DFT results

amorphous SiO2 with 4.1 OH per nm², reaction O-[C3H9Si]* + HfCp(OMe)3 → O-Hf(C5H5)(OMe)2* + [C3H9Si]OMe (HfCp(OMe)3 = (cyclopentadienyl)trimethoxohafnium) at a full inhibitor layer of (dimethylamino)trimethylsilane (bound by SiMe3(NMe2) + H* → SiC3H9* + C2H7N; 2.8 per nm²), 1.45 nm² cell
functional: r2SCAN+rVV10
remark: one patch of a glass that a learned potential made; the slab has a lower form
Bader charge of the reacting Si atom at the transition state: 2.99 e
Bader charge of the reacting Hf atom at the transition state: 2.56 e

amorphous Si3N4 surface with 4.3 NH2 nm⁻² and 4.3 NH nm⁻², reaction NH2* + Hacac → acac* + NH3 (Hacac = acetylacetone (enol)), slab cell with a surface area of 1.16 nm²
functional: r2SCAN+rVV10
remark: one patch of a glass that a learned potential made; the slab has a lower form
Bader charge of the reacting Si atom at the transition state: 3.20 e
Bader charge of the reacting N atom at the transition state: -1.41 e
Bader charge of the reacting O atom at the transition state: -1.30 e
Bader charge of the reacting H atom at the transition state: 0.54 e